Calculations on hexagonal RbHgCl3 [P63/mmc] with DFT (r2SCAN) yield a net moment of 0.00 μB/atom.

Calculations on Ba3In2P4 [C2/c] with hybrid DFT (HSE06) yield a net moment of 0.00 μB/atom.